| Formula | Case | Theory | Remark | Projectile KE after 42.8 fs [eV] | Projectile KE after 58.7 fs [eV] | Projectile KE after 96.1 fs [eV] | Projectile KE after 160.9 fs [eV] | Projectile KE after 282.1 fs [eV] | Projectile KE after 362.7 fs [eV] |
|---|---|---|---|---|---|---|---|---|---|
| hydroxylated monoclinic HfO2(-111), with 2.3 terminal OH and 2.3 bridging OH per nm², after adding 6.1 HF per nm² | one impact of a neutral 25 eV Ar atom, normal incidence, aimed 0.1 Å from the highest Hf atom, on a line passing 1.56 Å from H 0.9 Å above the top and 1.62 Å from H 0.8 Å above the top, slab at 0 K, depth measured below the host's highest atom, negative above it | r²SCAN molecular dynamics | the total energy wasn't well conserved; one trajectory, not a mean | 3.80 | 2.42 | 2.09 | 0.97 | 0.13 | 0.12 |